Computed values

α-cristobalite SiO2(101) with 4.9 single silanols per nm², band of the Si-O stretch of O bonded to Al and Si (mixed with the Al-O stretch of O bonded to Al and Si; one mode per cell) at the reacting site after the step Al-O-H* + HfCl4 → Al-O-HfCl3* + HCl (earlier: AlMe3 monomer binds at O-H and loses Me as CH4, then H2O replaces the grafted group's Me with OH, releasing CH4 (twice)), 1.6 nm² cell by PBEsol (remark: not checked against measurements; the product may have lower forms) -> infrared intensity (per cell, field normal to the surface) 130 km/mol